| formula | case | functional | remark | binding energy (positive if bound) relative to 2 separate atoms of interstitial F 5.4 Å into the amorphous Al2O3 (Fermi level at the VBM of GaAs) [eV] | binding energy (positive if bound) relative to 2 separate atoms of interstitial F 5.4 Å into the amorphous Al2O3 (Fermi level at mid-gap of GaAs) [eV] | binding energy (positive if bound) relative to 2 separate atoms of interstitial F 5.4 Å into the amorphous Al2O3 (Fermi level at the CBM of GaAs) [eV] |
|---|---|---|---|---|---|---|
| oxygen vacancy with 2 added fluorine atoms near the interface of Al2O3 on As-terminated GaAs(001) | a-Al2O3, 1.8 Å from interface 1 = upper As-terminated GaAs(001) surface in contact with Al2O3 | r2SCAN meta-GGA | one site in one model; not checked against measurements | 2.71 | 1.86 | 1.01 |